We ran r2SCAN ΔSCF on Sr on La's site next to Y on La's site in hexagonal La2O3 (P-3m1) (charge -1, atom: Sr with 7 O at 2.44 to 2.90 Å, part of the defect) (remark: such values missed their lab check, which had only other elements) and found that its Sr 3d binding energy minus that of strontium substituting for lanthanum in charge state -1 is 0.04 eV, its initial-state component of the Sr 3d XPS chemical shift, referenced to strontium substituting for lanthanum in the -1 charge state is 0.04 eV and its core-hole screening contribution to the Sr 3d binding-energy shift with respect to substitutional Sr_La with charge -1 is 0.00 eV.

When the gas-phase dissociation TaCl4(hfac)⁺ → TaCl4 + hfac⁺ (rearranged) (hfac: hexafluoroacetylacetonato) is calculated with ωB97M-V//ωB97X-D3(BJ) (remark: not checked against measurements), the 0 K dissociation energy is 4.27 eV.

When the reaction (CH3)3CNH2* → CH3C(CH2)(CH3)NH2* + H* on Rh(111) precovered with 1.9 acac per nm² (1.57 nm² cell, acac: acetylacetonate) is calculated with harmonic transition-state theory on optB88-vdW//rev-vdW-DF2 (remark: the same calculation in rev-vdW-DF2 missed its lab check on clean surfaces' barriers; any barrier to entering the layer is left out; may be too fast, as any rise to the separated fragments isn't counted), the log10 of the unblocked reaction probability per gas-surface encounter at 300 °C (no blocking by the layer) is 0.0.

When substitutional K on the Al site in wurtzite aluminium nitride (P63mc, #186) (charge -1, spin 1/2, about Cs symmetry, nucleus: Al with 4 N at 1.87 to 1.91 Å, 1.91 Å from the atom with the most spin) is calculated with HSE06 (remark: the isotropic part lacks core polarization), the ²⁷Al principal hyperfine constant Aii (smallest in magnitude) is -20.3 MHz, the intermediate-magnitude principal component of A(²⁷Al) is -22.5 MHz and the largest-magnitude principal component of A(²⁷Al) is -22.9 MHz.

We ran r2SCAN on interstitial O in non-crystalline In-Ga oxide of metal ratio In:Ga = 3:1 (at a site where it rests at charge 0 as a peroxide ion, with O bonded to In at 2.11 Å, In at 2.13 Å, and O bonded to In at 2.12 Å, Ga at 2.14 Å, Fermi level at the conduction band minimum, against ½O2) (remark: a learned potential made the glass; not checked against measurements, and a related check on crystals missed; a single hole may be bound too weakly; one site in one model; includes a lasting rearrangement of the glass) and found that its formation energy at charge -1 is 0.36 eV.

When gaseous Sn(SiH3)3 (name: tris(silyl)tin) is calculated with binary-encounter-Bethe (BEB) theory on G0W0 levels//ωB97X-D3(BJ) (remark: not checked against measurements), the position of the maximum in the electron ionisation cross-section is 54 eV.

When diffusion of the interstitial O along the coincidence interface of Al3Sc(111) with Si-terminated 3C-SiC(111) (matched at 4:13 surface cells, rotated by 13.9°, SiC strained by 4.1% and 4.1%) is calculated with PBEsol (remark: the same calculation in r2SCAN missed its lab check; an idealized interface), the E_seg relative to the same defect in bulk Al3Sc (negative = bound) is -1.33 eV.

We ran B3LYP-D4/C-PCM on the first intermediate in the aqueous cleavage of the B-N bond of B(NH2)2-NHB(NH2)2 (a cluster model of boron nitride) by water (3 further explicit waters, in pure water, associative path; at this point: adduct) and found that its B(central)–N(leaving) bond length is 1.509 Å, its new B–O bond length is 1.480 Å and its angle θ between the newly formed bond and the bond to the leaving group (LG) is 114 °.

We ran r2SCAN+rVV10//rev-vdW-DF2 on H2* dissociation to 2 H* on acac/Mo(110) at 1.7 acac/nm² (1.75 nm² cell, acac: acetylacetonate) (remark: the same calculation in rev-vdW-DF2 missed its lab check on clean surfaces' barriers; the search may have missed a lower arrangement of the layer; the clean surface's cell may differ in width) and found that its change in transition-state energy from the clean surface, with both energies relative to the gas is 0.04 eV.

We ran PBEsol on the band of the antisymmetric C-H stretch of CH2 bonded to two C (one mode per cell) at the reacting site after the step Ru(chd)(CO)3 → Ru(chd)(CO)2* + CO (chd = 1,3-cyclohexadiene) on hydroxylated α-Al2O3(0001) surface with 15.3 bridging OH groups per nm² (1.4 nm² cell) (remark: such values missed their lab check in r2SCAN+rVV10; the product may have lower forms) and found that its harmonic vibrational wavenumber ν̃ is 2998 cm^-1.

When a substrate-free layer, 1.77 nm thick, parallel to the (111) plane of cobalt monosilicide (CoSi) (P213, #198) (28 atomic layers, unlike faces with the top one Co-terminated and cut 0.71 Å above the next Si layer, 300 K, current along [10-1], by projection on atomic spheres) is calculated with r2SCAN (remark: magnetic here, unlike the bulk, perhaps spuriously; functionals differ widely on its moments), the layer-resolved ballistic conductance fraction (layer 7 from the top, Co plane) is 8.4 %, the layer-resolved ballistic conductance fraction (layer 8 from the top, Si plane) is 0.1 %, the layer-resolved ballistic conductance fraction (layer 9 from the top, Co plane) is 1.9 %, the layer-resolved ballistic conductance fraction (layer 10 from the top, Si plane) is 0.4 %, the layer-resolved ballistic conductance fraction (layer 11 from the top, Co plane) is 5.9 % and the layer-resolved ballistic conductance fraction (layer 12 from the top, Si plane) is 0.1 %.

When a P-site vacancy next to substitutional N on the P site in cubic gallium monophosphide (charge 0, spin 1/2, about C1 symmetry, nucleus: Ga with 3 P at 2.38 to 2.48 Å, 3.94 Å from the atom with the most spin) is calculated with r2SCAN on HSE06 geometries (remark: this charge is never the stable one), the local spin population from Voronoi analysis is 0.079 electrons.

We ran HSE06 on interstitial Ag in sinoite (disilicon dinitride oxide) (in the lowest form on its migration path) (remark: not checked against measurements) and found that its lowest diagonal component of the elastic dipole tensor in its principal axes, for charge state +1 and a Fermi level at the valence band edge (positive if it swells the crystal) is 0.1 eV, its intermediate principal value of the elastic dipole tensor (positive = expansive) for charge state +1, Fermi level at the VBM is 0.6 eV and its elastic dipole tensor, max. principal value (q = +1, EF at VBM, > 0 for expansion) is 2.6 eV.

We ran DD-RSH-CAM on interstitial Ru in B1 lead monoselenide (remark: a lower state may be missing; a further charge may be stable; this method missed its lab check) and found that its maximum stable charge state is 1 e and its lowest stable defect charge state is 0.00 e.

We ran HSE06 on r2SCAN geometries on Mg-doped BAs (F-43m, 5.7×10²⁰ cm⁻³, 1.56% of B sites substituted) (periodic array of neutral dopants, at the undoped r2SCAN lattice, no spin-orbit coupling) (remark: this method missed its lab check; the mass is rough, as the band is strongly mixed) and found that its m*_opt (holes) is 0.421 m0 and its bare free-carrier plasmon energy is 1.37 eV.

We ran HSE06 on Li on Zr's site in monoclinic ZrO2 (P21/c) (charge -2, spin 1/2, about C1 symmetry, nucleus: Zr with 7 O at 2.05 to 2.27 Å, 4.77 Å from the atom with the most spin) (remark: this charge is never the stable one; the isotropic part is numerically unsure by about 3 MHz; the isotropic part lacks core polarization) and found that its smallest-magnitude principal value of the ⁹¹Zr hyperfine tensor is -0.44 MHz, its A(⁹¹Zr) principal value (middle in magnitude) is -0.49 MHz and its A(⁹¹Zr) principal value (largest in magnitude) is -2.45 MHz.

When the reaction BH2* + H* → BH* + H2(g) (elimination from an adsorbed fragment; the group's H leaves with the other site's H, and its B atom bonds to that site) at two bonded surface atoms (Ge-BH2 and Ge-H) on otherwise H-covered Ge(110) (1.36 nm² cell) is calculated with HSE06-D3(BJ)//r2SCAN+rVV10 (remark: not checked against measurements; other bonds change too), the ΔE to the non-interacting products (reaction energy) is 1.69 eV.

We ran r2SCAN+rVV10 on CO2 adsorbed on α-cristobalite SiO2(101) with 4.9 F per nm² (coverage 0.61 per nm², intact) and found that its shortest adsorbate-surface C(ads)···O(surf) contact (non-bonded) is 3.01 Å and its largest Δr(C–O) upon adsorption is 0.003 Å.

We ran ωB97M-V//ωB97X-D3(BJ) on the gas-phase oxidative addition of HF to RhCl(CO) to form RhHClF(CO) (remark: this method missed its lab check on transition metals' reaction enthalpies) and found that its enthalpy of reaction at 298 K is -2.3 kJ/mol, its Gibbs free energy of the products relative to the reactants at 100 °C and 1 bar is 44.9 kJ/mol, its Gibbs free energy of the products relative to the reactants at 200 °C and 1 bar is 57.4 kJ/mol, its Gibbs free energy of the products relative to the reactants at 300 °C and 1 bar is 69.8 kJ/mol and its Gibbs free energy of the products relative to the reactants at 400 °C and 1 bar is 82.0 kJ/mol.

We ran rev-vdW-DF2 on the RhAl(110) slab with one Ir atom substituted at the Rh site 2.3 Å below its Al/Rh-terminated surface and found that its height h of Ir above the top atoms of the bare surface is -2.25 Å, its Ir displacement from the ideal lattice site is 0.00 Å, its d_min(Ir–Al) is 2.55 Å, its d_min(Ir–Rh) is 2.96 Å, its Bader effective charge of Ir is -2.31 e and its maximum displacement of the host atoms is 0.01 Å.

When a C atom (bonded to H and 2 C, and to 3 Co of the surface) of intact adsorbed Pt(MeCp)Me3 on clean (0001) surface of cobalt (coverage 1.19 per nm²) is calculated with r2SCAN ΔSCF on r2SCAN+rVV10 geometries (remark: not checked against measurements; at best metastable, as a reacted form is lower), the core-level C 1s binding-energy shift (relative to C bonded to H, 2 C and Pt in gaseous Pt(MeCp)Me3, 1.41, 1.43 and 2.33 Å from its heavy neighbours, after adding the adsorbate-free surface's work function) is 0.14 eV, the initial-state part of the C 1s shift (relative to C bonded to H, 2 C and Pt in gaseous Pt(MeCp)Me3, 1.41, 1.43 and 2.33 Å from its heavy neighbours, after adding the adsorbate-free surface's work function) is 2.53 eV and the final-state (screening) part of the C 1s shift (relative to C bonded to H, 2 C and Pt in gaseous Pt(MeCp)Me3, 1.41, 1.43 and 2.33 Å from its heavy neighbours, after adding the adsorbate-free surface's work function) is -2.39 eV.

When an ordered monolayer of the sulfonic acid C18H38O3S (R-SO3H → RSO3* + ½ H2, R = octadecyl) on unfunctionalized NiAl(110) is calculated with rev-vdW-DF2 (remark: not checked against measurements; a small difference, which magnifies errors), the differential reaction energy per molecule from 3.46 to 4.33 molecules/nm² (negative = favorable) is -3.4 eV.

When substitutional W on the Si site in 3C-carborundum (net spin 0 μB at charge +2 and 1 μB at charge +1) is calculated with HSE06, the offset ΔQ of the potential energy curve minima for charge states +2 and +1 is 0.59 amu^½ Å and the largest shift in atomic position between the relaxed +2 and +1 charge states is 0.05 Å.

We ran HSE06 on Si on Ga's site next to a vacancy of Ga in zinc-blende GaAs (F-43m) (in its lowest form at each charge) and found that its relaxation volume in charge state -2 with the Fermi level at the valence band maximum is -19.2 Å³, its relaxation volume of the defect with charge -2, electron chemical potential at the CBM is -56.7 Å³, its (dE_f/dε_∥)_min over orientations, (001) biaxial strain, tension positive, q = -2, EF = E_VBM is 87 meV/%, its maximum dE_f/dε over defect orientations for biaxial tensile strain in the (001) plane, q = -2, EF at the VBM is 105 meV/%, its rate of change of the formation energy with uniaxial-stress tensile strain along [110], q = -2, Fermi energy at the valence band edge, lowest value over orientations is 36 meV/% and its max ∂E_form/∂ε for [110] uniaxial stress, tension positive, maximum taken over orientations, charge state q = -2, εF = VBM is 53 meV/%.

When La on Zr's site next to Sc on Hf's site in HfZrO4 (Pc) (polar orthorhombic phase, Hf and Zr in alternate (001) planes, charge 0, atom: O with 1 O at 1.49 Å, 1 Sc at 2.14 Å, 1 Zr at 2.15 Å and 1 La at 2.55 Å, 2.1 Å from the defect) is calculated with HSE06 ΔSCF on r2SCAN geometries (remark: such values missed their lab check), the oxygen 1s core-electron binding energy minus its value at the same site in the defect-free lattice is 3.23 eV and the O 1s XPS chemical shift vs. the mean of all oxygen sites in the defect-free crystal is 3.00 eV.

We ran harmonic transition-state theory on r2SCAN+rVV10//rev-vdW-DF2 on the reaction Si2H6* → 2 SiH3* on Ni/Si-terminated NiSi(010) (axes b < a < c) (remark: the same calculation in rev-vdW-DF2 missed its lab check on barriers; a pose with a barely broken bond is lower) and found that its log₁₀(k_−1/s⁻¹), reverse step, per site with θ = 1 for each reacting adsorbate, T = 300 °C is 5.1.

When gaseous Ru(acac) (name: (acetylacetonato)ruthenium) is calculated with binary-encounter-Bethe (BEB) theory on G0W0 levels//ωB97X-D3(BJ) (remark: not checked against measurements; a ground state's spin is unsure), the total electron-impact ionization cross section Q_ion(8 eV) is 0.680 Å², the total electron-impact ionization cross section Q_ion(10 eV) is 2.18 Å², the total electron-impact ionization cross section Q_ion(12 eV) is 3.81 Å², the total electron-impact ionization cross section Q_ion(15 eV) is 6.52 Å², the total electron-impact ionization cross section Q_ion(20 eV) is 11.6 Å² and the total electron-impact ionization cross section Q_ion(30 eV) is 18.5 Å².

When a gain peak (mostly the antisymmetric C-H stretch of CH3 bonded to Ga) in the infrared difference spectrum (after less before, reacting groups only, field normal to the surface, 20 cm-1 line width) of the step Ga(CH3)3(g) → Ga(CH3)2* + CH3* (at two bonded surface atoms (bare Si and bare Si)) on otherwise H-saturated Si(110) surface (1.3 nm² cell) is calculated with r2SCAN+rVV10 (remark: the product may have lower forms), the harmonic vibrational wavenumber ν̃ is 3109 cm^-1.

We ran r2SCAN on O diffusion along the coincidence interface of Ir(111) with O-terminated α-quartz SiO2(0001) (matched at 13:4 surface cells, rotated by 13.9°, SiO2 strained by -0.4% and -0.4%) (remark: this method missed its lab check; an idealized interface; metastable, as the host can rebuild around the defect; may depend on the cell's width) and found that its Em of interstitial O along [-101] is 1.51 eV and its Em of interstitial O along [1-21] is 1.51 eV.

When interstitial H next to substitutional Zr on the Hf site in monoclinic hafnium(IV) oxide (P21/c, #14) (charge 0, spin 1/2, about C1 symmetry, nucleus: Hf with 7 O at 2.05 to 2.25 Å, 3.53 Å from the atom with the most spin) is calculated with HSE06 (remark: this charge is never the stable one), the local spin population from Voronoi analysis is 0.010 electrons and the integrated d spin density inside the atomic PAW sphere is 0.010 electrons.

We ran binary-encounter-Bethe (BEB) theory on G0W0 levels//ωB97X-D3(BJ) on gaseous Mo(iPr)Cl5 (name: pentachloro(isopropyl)molybdenum) (remark: not checked against measurements) and found that its maximum total ionisation cross section by electron impact is 31.9 Å² and its position of the maximum in the electron ionisation cross-section is 68 eV.

When substitutional Nb on the Zn site in MgZn7Se8 (F-43m, #216) (an ordered alloy, on the 4b site with 4 Se neighbours at a mean 2.47 Å) is calculated with DD-RSH-CAM, the shortest Nb–Se bond length, q = +3 is 2.40 Å, the Δr(Nb) from the lattice site, q = +3 is 0.04 Å, the shortest Nb–Se bond length, q = +2 is 2.48 Å, the Δr(Nb) from the lattice site, q = +2 is 0.04 Å, the shortest Nb–Se bond length, q = +1 is 2.54 Å and the Δr(Nb) from the lattice site, q = +1 is 0.03 Å.